DFT results

1. Sr$_8$In$_2$P (space group P$\bar{1}$): r2SCAN meta-GGA DOS within ~0.4 eV of E$_F$ 0.779 states/eV per atom
2. chalcopyrite CuGaS$_2$: r2SCAN meta-GGA theoretical density 4.407 g cm⁻³, mean nearest-neighbour distance 2.294 Å, lattice parameter a 5.320 Å, cell length c 10.51 Å, average distance from S to its 4 nearest neighbors 2.294 Å [observed: density = 4.35 g/cm³ (chalcopyrite), a = 5.35, c = 10.46 Å (chalcopyrite, 298 K)]
3. MgZnSe$_2$(1 1 0) slab (space group I$\bar{4}$2d), d$_{slab}$ = 8.2 Å: HSE06 hybrid DFT computed band gap 3.36 eV
4. HfZrAg(1 0 0) slab (space group I4mm), d$_{slab}$ = 4.8 Å: r2SCAN meta-GGA DOS within ~0.2 eV of E$_F$ 1.160 states/eV per atom